With r²SCAN+U, we obtain for Ra2PuSnO6 (space group Fm-3m) a Sn–O nearest-neighbor distance of 2.08 Å, a Pu–O nearest-neighbor distance of 2.23 Å and a Ra–O nearest-neighbor distance of 3.05 Å. Calculations on Sc3MgN (space group Cm) with r²SCAN yield a Sc–N nearest-neighbor distance of 2.21 Å, a dNN(Sc–Sc) of 3.06 Å and a Sc–Mg nearest-neighbor distance of 3.19 Å. Calculations on HfTaMoRh (space group F-43m) with r²SCAN yield a Hf–Rh nearest-neighbor distance of 2.79 Å and a Ta–Mo nearest-neighbor distance of 2.79 Å. Calculations on AgGeIO6 (space group P-31c) with r²SCAN yield an I–O nearest-neighbor distance of 1.90 Å, a Ge–O nearest-neighbor distance of 1.91 Å and an Ag–O nearest-neighbor distance of 2.47 Å. With r²SCAN, we obtain for Bi2PdNpO8 (space group C2/m) a Np–O nearest-neighbor distance of 1.84 Å, a Pd–O nearest-neighbor distance of 1.99 Å and a Bi–O nearest-neighbor distance of 2.24 Å. Calculations on PdAu2F8 (space group C2/m) with r²SCAN+rVV10 yield a Pd–F nearest-neighbor distance of 1.93 Å and an Au–F nearest-neighbor distance of 2.03 Å. Calculations on Hf2Cu2Al (space group P4/mbm) with r²SCAN yield a dNN(Cu–Cu) of 2.44 Å, a Cu–Al nearest-neighbor distance of 2.65 Å and a Hf–Cu nearest-neighbor distance of 2.65 Å. With r²SCAN, we obtain for Ba2NiAgN (space group P4/mmm) a Ni–N nearest-neighbor distance of 1.78 Å, a Ba–N nearest-neighbor distance of 2.90 Å and a Ba–Ag nearest-neighbor distance of 3.40 Å. Calculations on LaYSb (space group I4/mmm) with r²SCAN+rVV10 yield an Y–Sb nearest-neighbor distance of 3.09 Å and a dNN(La–La) of 3.15 Å. Calculations on U2Co2In (space group P4/mbm) with r²SCAN yield a U–Co nearest-neighbor distance of 2.69 Å and a Co–In nearest-neighbor distance of 2.88 Å. With r²SCAN, we obtain for La3TaN4 (space group Pmn2_1) a Ta–N nearest-neighbor distance of 1.93 Å and a La–N nearest-neighbor distance of 2.40 Å. Calculations on C12H14AgN3O3S (space group Pc) with r²SCAN+rVV10 yield a N–H nearest-neighbor distance of 1.02 Å, a C–H nearest-neighbor distance of 1.08 Å, a C–N nearest-neighbor distance of 1.33 Å, a dNN(C–C) of 1.38 Å, an O–S nearest-neighbor distance of 1.46 Å and an Ag–N nearest-neighbor distance of 2.19 Å. Calculations on RbUOsO6 (space group Imma) with r²SCAN yield an Os–O nearest-neighbor distance of 1.88 Å, a U–O nearest-neighbor distance of 2.07 Å and a Rb–O nearest-neighbor distance of 3.18 Å. With r²SCAN, we obtain for Mg2HfIr3 (space group Cmmm) a Hf–Ir nearest-neighbor distance of 2.70 Å and a Mg–Ir nearest-neighbor distance of 2.70 Å. Calculations on Sr2LaNbO6 (space group P2_1/c) with r²SCAN yield a Nb–O nearest-neighbor distance of 2.00 Å, a La–O nearest-neighbor distance of 2.38 Å and a Sr–O nearest-neighbor distance of 2.50 Å. With r²SCAN+rVV10, we obtain for Sr4SiP4 (space group P-43n) a Si–P nearest-neighbor distance of 2.27 Å and a Sr–P nearest-neighbor distance of 3.09 Å.